Formula  Symmetry  System  Theory  Calculated band gap [eV]
CdCuOS  P4/nmm, #129  +0.75% biaxial strain in the (100) plane  PBEsol  0.00